First-principles data

Compound	System	Method	Remark	Segregation energy from a substitutional site in bulk TiSi2 (negative if bound) (most stable site) [eV]
Ta replacing Si at the (011) twin boundary in C54-phase TiSi2	one solute per 1.13 nm² of boundary, lattice parameters ordered a < b < c	DFT (PBEsol)	not checked against measurements	-0.12